Q: What does r²SCAN+SOC give for the (100) surface of LaRuPdSi2 (I-4m2) (8.2 Å film) (remark: doubtful)?
A: The density of electronic states g(E) within roughly 0.2 eV on either side of the Fermi level is 0.509 states/eV per atom.

Q: What does r2SCAN give for rhombohedral CGaV2(11-20) surface (R3m) (slab thickness = 4.3 Å)?
A: The density of electronic states g(E) within roughly 0.2 eV on either side of the Fermi level is 0.335 states/eV per atom.

Q: What does optPBE-vdW give for orthorhombic Ge3Rh5(100) surface (Pbam) (slab thickness = 13.5 Å)?
A: The density of electronic states g(E) within roughly 0.2 eV on either side of the Fermi level is 0.664 states/eV per atom.

Task: estimate the HSE06 result for a (100)-cut slab of Ag6Pt5 (~9 Å thick ({211} of the parent cubic lattice), outermost Pt replaced by Ni).
Answer: density of electronic states g(E) within roughly 0.2 eV on either side of the Fermi level 0.285 states/eV per atom, spin polarisation in the vicinity of the Fermi level 0.10 % and highest spin magnetic moment among all atomic sites 1.020 Bohr magnetons

Task: estimate the HSE06 result for tetragonal As2SbSn4(101) surface (I-42m) (slab thickness = 5.2 Å).
Answer: density of electronic states g(E) within roughly 0.2 eV on either side of the Fermi level 0.387 states/eV per atom

Q: What does HSEsol give for monoclinic CN3Nb2Ti2(010) surface (C2/m) (slab thickness = 4.6 Å)?
A: The density of electronic states g(E) within roughly 0.2 eV on either side of the Fermi level is 0.363 states/eV per atom.

Q: What does r2SCAN give for tetragonal CaInMg(001) surface (P4/nmm) (slab thickness = 16.4 Å) (remark: doubtful)?
A: The density of electronic states g(E) within roughly 0.2 eV on either side of the Fermi level is 0.544 states/eV per atom.

Q: What does HSE06 give for orthorhombic CoFe5Pt4(110) surface (Pmmm) (slab thickness = 8.6 Å) (remark: doubtful: the run may have ended in a false, metastable or unconverged electronic or spin state)?
A: The density of electronic states g(E) within roughly 0.2 eV on either side of the Fermi level is 0.249 states/eV per atom, the spin polarisation in the vicinity of the Fermi level is -19.93 % and the highest spin magnetic moment among all atomic sites is 3.624 Bohr magnetons.